When HF2⁻(aq) with NH4⁺(aq) cleaving the Si-Si bond of SiH-Si at a corner of a ten-atom silicon cluster capped with H modelling a (111) surface (3 further explicit waters, etchant at 1 mol/L, its parts already together, associative path) is calculated with PBE0-D3(BJ)/SMD//B3LYP-D4 (remark: this method missed its lab check), the free energy of the pre-reaction complex with respect to the isolated reactants at 25 °C is 26.3 kJ mol⁻¹, the ΔG(separated reactants → TS1) for Si-F formation with 2 H transfers at 25 °C is 77.1 kJ mol⁻¹, the Gibbs free energy of the first intermediate (adduct) relative to the separated reactants at 25 °C is 70.8 kJ mol⁻¹, the Gibbs free energy of the second intermediate (bond cleaved, new group on the central atom) relative to the separated reactants at 25 °C is 108.5 kJ mol⁻¹, the Gibbs free energy change at 25 °C from the separated reactants to the third transition state (2 H transfers) is 117.4 kJ mol⁻¹ and the ΔG_PC relative to isolated reactants (T = 25 °C) is -7.9 kJ mol⁻¹.

When SiHBr adsorbed on Si-terminated HfSi(210) (axes b < c < a) is calculated with rev-vdW-DF2, the net charge of the adsorbed species by Bader analysis is -0.70 e, the Δφ on adsorption at 1.07 nm² per adsorbate is 0.21 eV and the highest harmonic vibrational frequency of the adsorbate is 1658 1/cm.

When a 4-atom Nb nanocluster on β-Si3N4(10-10) whose surface holds 4.5 NH2 and 4.5 NH per nm² (lowest form found, unreacted with the surface) is calculated with HSE06+D3(BJ)//r²SCAN+rVV10 (remark: the same calculation in r2SCAN+rVV10 missed its lab check; rests on an intact structure that is metastable against reacting with the surface), the average adatom–adatom binding energy per atom of the cluster, isolated-adatom reference (positive = attractive) is 1.98 eV, the binding energy per atom relative to free atoms (positive = bound) is 3.79 eV and the fragmentation energy into adsorbed clusters of 2 and 2 atoms is 2.74 eV.

When gaseous SiCl2(NH2)2 is calculated with ωB97X-D3(BJ), the electric dipole magnitude is 2.42 D.